DFT-r2SCAN predicts that Ca2Pb3O8 (space group R-3m) has a crystal density of 6.91 g/cm3, a signed distance to the hull of all other phases (positive above) of 19 meV per atom and an atomisation energy per atom of 4.43 eV/atom.
r²SCAN+rVV10 with HSE06 band edges gives Fm-3m NaCl(110) on Cmce BaSiN2(010) a valence band offset Ev(NaCl) − Ev(BaSiN2) of -4.09 eV and a conduction band offset Ec(NaCl) − Ec(BaSiN2) of -1.54 eV.